Simulation summary

Crystal, Symmetry, Method, R(450 nm) [%], R(550 nm) [%], R(633 nm) [%], R(650 nm) [%]
hexagonal ZrZn2, #194, r2SCAN, 47, 46, 49, 50